Compound; Symmetry; Case; Functional; Remark; Isotropic ¹¹⁵In hyperfine coupling a [MHz]; Axial ¹¹⁵In hyperfine coupling b (A∥ = a + 2b) [MHz]
bixbyite In2O3; Ia-3; Ge on In's site next to Zn on In's site, charge +1, spin 1/2, on the In site with 6 O at a mean 2.18 Å and the In site with 6 O at a mean 2.19 Å, about C1 symmetry, nucleus: In with 6 O at 2.14 to 2.26 Å, 4.71 Å from the atom with the most spin; PBEsol on HSE06 geometries; "a lower, rearranged state exists; the isotropic part lacks core polarization"; -82.4; 3.05
indium phosphide; -; (O_P–V_In) defect complex, charge -1, spin 1/2, about Cs symmetry, nucleus: In with 4 P at 2.53 to 2.60 Å, 6.36 Å from the atom with the most spin, mean of 2 alike; DD-PBE0 on HSE06 geometries; the isotropic part lacks core polarization; 34.7; 4.72
InGaZnO4; P2/m; Mg on Zn's site next to W on In's site, Ga and Zn ordered in rows, charge +1, spin 1, on the In site with 6 O at a mean 2.19 Å, about C1 symmetry, nucleus: In with 6 O at 2.14 to 2.23 Å, 3.34 Å from the atom with the most spin; hybrid DFT (HSE06); "sensitive to the k-mesh; the isotropic part lacks core polarization"; 232; 2.65